Q: What does PET-OMAD-S (machine-learned potential) give for monoclinic HfTa2C3 in P2/m?
A: The formation energy per atom is -0.83 eV/atom.

Task: estimate the LDA result for ScAlO3 in Cm.
Answer: formation energy per atom -3.51 eV/atom

Q: What does PBEsol give for hexagonal Y2MnNiO6 in P-6m2?
A: The formation energy per atom is -2.44 eV/atom.

Q: What does r2SCAN+rVV10 give for molybdic anhydride-II (remark: doubtful: it includes the strain energy of another functional's geometry)?
A: The formation energy per atom is -2.11 eV/atom.
Experiment gives MoO3 (Pnma) a formation enthalpy of -180 kcal/mol.